DFT results

transition state of the gas-phase reaction HfCpCl3 + cyclo[CH2SiH2CH2SiH2] → Hf(CH2SiH2CH2SiH2(cyclo[CHCHCHCHCH]))Cl3, singlet path; second reactant: a molecular model of a carbosilane ring of two Si; surface modeled: a low-k organosilicate | ωB97X-D3(BJ) (remark: another of the model's groups binds in the highest saddle, which may lie too low) | Hf-Si Mayer bond order (extra bond between the reactants): 0.34 | C–Si distance for the extra bond between the two reactants: 2.62 angstrom | C-Si Mayer bond order (extra bond between the reactants): 0.23 | Hirshfeld fragment charge (first reactant): -0.10 e